{"compound": "HgAl2SiAs4", "space_group": "I-42m, No. 121", "method": "DFT-HSE06", "calculated lowest direct bandgap [eV]": 1.91, "calculated E_g (with SOC) [eV]": 1.79}
{"compound": "SrNi2F6", "space_group": "P-31m, No. 162", "method": "r2SCAN+U", "calculated lowest direct bandgap [eV]": 5.24}